Simulation summary

hexagonal Cu2Si (space group P-62m) by HISS -> DOS within ~0.2 eV of E_F 0.187 states/eV per atom
cubic TiNb2Mo(110) slab (space group Fm-3m), 4.5 Å thick film by HSE06 -> DOS within ~0.2 eV of E_F 1.059 states/eV per atom
tetragonal Sc5Ru4In(101) slab (space group P4/mmm), 12.6 Å thick film by HSE06 -> DOS within ~0.2 eV of E_F 0.469 states/eV per atom
rhombohedral In3Te(11-20) slab (space group R-3m), 8.2 Å thick film by HSE06 -> DOS within ~0.2 eV of E_F 0.316 states/eV per atom
AuIn8 (space group I4/mmm) by WC -> DOS within ~0.2 eV of E_F 0.424 states/eV per atom
Au4Cu5Zn (space group C2/m), (110) surface, 11.2 Å film by HSE06 -> DOS within ~0.2 eV of E_F 0.251 states/eV per atom
hexagonal Sc2N (space group P63mc) by HISS -> DOS within ~0.2 eV of E_F 0.539 states/eV per atom
tetragonal In3Sn(100) slab (space group I4/mmm), 9.4 Å thick film by PBEsol (remark: doubtful) -> DOS within ~0.2 eV of E_F 0.607 states/eV per atom
Zr2TiN2 (space group C2/m) by r²SCAN-L -> DOS within ~0.2 eV of E_F 0.418 states/eV per atom
tetragonal Sc3MnNi2 (space group P4/mmm) by r2SCAN -> DOS within ~0.2 eV of E_F 0.815 states/eV per atom, spin polarization near the Fermi level -19.84 %, largest single-site spin moment (m_max) 3.788 μ_B
monoclinic Fe2Pt2Pd5(010) slab (space group C2/m), 5.7 Å thick film by PBEsol -> DOS within ~0.2 eV of E_F 1.115 states/eV per atom, spin polarization near the Fermi level -28.14 %, largest single-site spin moment (m_max) 3.330 μ_B
hexagonal MgCuP (space group P-62m) by PBEsol -> DOS within ~0.2 eV of E_F 0.035 states/eV per atom, Voigt–Reuss–Hill shear modulus 53.42 GPa, Hill-averaged Young's modulus 136.9 GPa, second-order elastic constant C11 188.3 GPa, second-order elastic constant C12 66.31 GPa, second-order elastic constant C13 58.35 GPa
orthorhombic TiNb5Mo6(001) slab (space group Immm), 6.8 Å thick film by vdW-DF3-opt2 -> DOS within ~0.2 eV of E_F 1.220 states/eV per atom
Zr5Ru4Ni (space group P4/mmm), (110) surface, 6.8 Å film by r²SCAN+rVV10 -> DOS within ~0.2 eV of E_F 0.709 states/eV per atom
YPd2Sb (space group P63/mmc), (10-10) surface, 11.7 Å film by vdW-DF2 -> DOS within ~0.2 eV of E_F 0.649 states/eV per atom
ScPtAgIn, (110) film, about 12 Å thick, with Li for the outermost Ag by MS0 -> DOS within ~0.2 eV of E_F 0.497 states/eV per atom
rhombohedral Au2Cu3(0001) slab (space group R-3m), 14.3 Å thick film by HSE06 -> DOS within ~0.2 eV of E_F 0.248 states/eV per atom
monoclinic La2Rh2In3(100) slab (space group C2/m), 14.1 Å thick film by HSE06 -> DOS within ~0.2 eV of E_F 0.604 states/eV per atom
SrRhGa (space group P4/nmm), (100) surface, 17.4 Å film by HSE06 -> DOS within ~0.2 eV of E_F 0.383 states/eV per atom
tetragonal SrNi2Ga2 (space group P4/nmm) by r2SCAN -> DOS within ~0.2 eV of E_F 0.608 states/eV per atom
orthorhombic BaPtZn3 (space group Cmc21) by r2SCAN -> DOS within ~0.2 eV of E_F 0.503 states/eV per atom
rhombohedral Ta2W2Mo (space group R-3m) by r²SCAN+SOC -> DOS within ~0.2 eV of E_F 0.519 states/eV per atom
tetragonal Zr4CoGa(101) slab (space group P4/mcc), 8.3 Å thick film by LDA -> DOS within ~0.2 eV of E_F 1.314 states/eV per atom
tetragonal Hf2ZrNi (space group P4/mmm) by HSE06 -> DOS within ~0.2 eV of E_F 0.748 states/eV per atom, average electron speed at the Fermi level 3.558 10⁵ m/s
HfTaCN (space group P3m1), (11-20) surface, 4.6 Å film by HSE06 -> DOS within ~0.2 eV of E_F 0.576 states/eV per atom
cubic TbB6 (space group Pm-3m) by PBEsol (remark: doubtful) -> DOS within ~0.2 eV of E_F 1.204 states/eV per atom
tetragonal Hf2Co2Au(101) slab (space group P4/mbm), 10.2 Å thick film by HSE06 -> DOS within ~0.2 eV of E_F 0.545 states/eV per atom
V2RhPt3 (space group Pmm2), (110) surface, 4.4 Å film by PBEsol -> DOS within ~0.2 eV of E_F 0.936 states/eV per atom
tetragonal SrRhNiSb2(100) slab (space group P4/nmm), 4.5 Å thick film by HLE17 -> DOS within ~0.2 eV of E_F 0.871 states/eV per atom
Co3Al4 (space group R-3m), (10-11) surface, 6.8 Å film by HSE06 -> DOS within ~0.2 eV of E_F 0.265 states/eV per atom, spin polarization near the Fermi level 2.30 %, largest single-site spin moment (m_max) 1.715 μ_B
tetragonal La3RhSe2(100) slab (space group I4/mmm), 8.5 Å thick film by HSE06 (remark: doubtful) -> DOS within ~0.2 eV of E_F 0.430 states/eV per atom
tetragonal CoCu5Al(100) slab (space group I4mm), 5.2 Å thick film by HSE06 (remark: doubtful: the cells may differ in a second way, such as a distortion that only some of them made, so their differences needn't come from the stated change) -> DOS within ~0.2 eV of E_F 0.268 states/eV per atom, spin polarization near the Fermi level -0.28 %, largest single-site spin moment (m_max) 2.252 μ_B